First-principles data

We ran DFT-r2SCAN on Mg$_2$ZnSn$_2$ [No. 72] and found that its PDOS(E$_F$) of zinc 3d orbitals per eV per atom of Zn is 0.010, its PDOS(E$_F$) of tin 5s orbitals per eV per atom of Sn is 0.039 and its PDOS(E$_F$) of tin 5p orbitals per eV per atom of Sn is 0.66.
We ran DFT-r2SCAN on La$_5$Zn$_4$Sn [No. 123] and found that its PDOS(E$_F$) of lanthanum 5d orbitals per eV per atom of La is 1.09, its PDOS(E$_F$) of lanthanum 4f orbitals per eV per atom of La is 0.11, its PDOS(E$_F$) of zinc 3d orbitals per eV per atom of Zn is 0.015, its PDOS(E$_F$) of tin 5s orbitals per eV per atom of Sn is 0.041 and its PDOS(E$_F$) of tin 5p orbitals per eV per atom of Sn is 0.35.
We ran DFT-r2SCAN on Nb$_2$CoPt$_5$ [No. 38] and found that its PDOS(E$_F$) of niobium 4d orbitals per eV per atom of Nb is 0.58, its PDOS(E$_F$) of cobalt 3d orbitals per eV per atom of Co is 0.39 and its PDOS(E$_F$) of platinum 5d orbitals per eV per atom of Pt is 0.20.
We ran DFT-r2SCAN on Nd$_2$Zn$_3$Ge$_6$ [No. 63] and found that its PDOS(E$_F$) of neodymium 5d orbitals per eV per atom of Nd is 0.35, its PDOS(E$_F$) of zinc 3d orbitals per eV per atom of Zn is 0.009, its PDOS(E$_F$) of germanium 4s orbitals per eV per atom of Ge is 0.027 and its PDOS(E$_F$) of germanium 4p orbitals per eV per atom of Ge is 0.18.
We ran DFT-r2SCAN on Sr$_2$Zn$_3$Al$_5$ [No. 72] and found that its PDOS(E$_F$) of strontium 4d orbitals per eV per atom of Sr is 0.42, its PDOS(E$_F$) of zinc 3d orbitals per eV per atom of Zn is 0.012 and its PDOS(E$_F$) of aluminum 3p orbitals per eV per atom of Al is 0.38.
When V$_{12}$AuGa$_3$ [No. 47] is calculated with DFT-r2SCAN, the PDOS(E$_F$) of vanadium 3d orbitals per eV per atom of V is 1.07, the PDOS(E$_F$) of gold 5d orbitals per eV per atom of Au is 0.18, the PDOS(E$_F$) of gallium 4s orbitals per eV per atom of Ga is 0.017 and the PDOS(E$_F$) of gallium 4p orbitals per eV per atom of Ga is 0.25.
When In$_4$AlS$_6$ [No. 9] is calculated with r2SCAN+rVV10, the PDOS(E$_F$) of indium 5s orbitals per eV per atom of In is 0.18, the PDOS(E$_F$) of indium 5p orbitals per eV per atom of In is 0.056, the PDOS(E$_F$) of aluminum 3p orbitals per eV per atom of Al is 0.017 and the PDOS(E$_F$) of sulfur 3p orbitals per eV per atom of S is 0.087.
We ran r2SCAN+U on EuMn$_7$O$_{12}$ [No. 204] and found that its PDOS(E$_F$) of europium 5d orbitals per eV per atom of Eu is 0.012, its PDOS(E$_F$) of europium 4f orbitals per eV per atom of Eu is 4.39, its PDOS(E$_F$) of manganese 3d orbitals per eV per atom of Mn is 0.19 and its PDOS(E$_F$) of oxygen 2p orbitals per eV per atom of O is 0.10.
When VP$_5$O$_{15}$ [No. 11] is calculated with r2SCAN+rVV10, the PDOS(E$_F$) of vanadium 3d orbitals per eV per atom of V is 1.04, the PDOS(E$_F$) of phosphorus 3p orbitals per eV per atom of P is 0.018 and the PDOS(E$_F$) of oxygen 2p orbitals per eV per atom of O is 0.32.
When CePd2Al3 [P6/mmm] is calculated with DFT-r2SCAN, the PDOS(E$_F$) of cerium 5d orbitals per eV per atom of Ce is 0.60, the PDOS(E$_F$) of cerium 4f orbitals per eV per atom of Ce is 1.30, the PDOS(E$_F$) of palladium 4d orbitals per eV per atom of Pd is 0.18 and the PDOS(E$_F$) of aluminum 3p orbitals per eV per atom of Al is 0.34.
When HfNbMo$_6$ [No. 38] is calculated with DFT-r2SCAN, the PDOS(E$_F$) of hafnium 5d orbitals per eV per atom of Hf is 0.36, the PDOS(E$_F$) of niobium 4d orbitals per eV per atom of Nb is 0.37 and the PDOS(E$_F$) of molybdenum 4d orbitals per eV per atom of Mo is 0.46.
We ran DFT-r2SCAN on CaPtGe2Si [I4mm] and found that its PDOS(E$_F$) of calcium 3d orbitals per eV per atom of Ca is 0.15, its PDOS(E$_F$) of platinum 5d orbitals per eV per atom of Pt is 0.20, its PDOS(E$_F$) of germanium 4s orbitals per eV per atom of Ge is 0.048, its PDOS(E$_F$) of germanium 4p orbitals per eV per atom of Ge is 0.30 and its PDOS(E$_F$) of silicon 3p orbitals per eV per atom of Si is 0.29.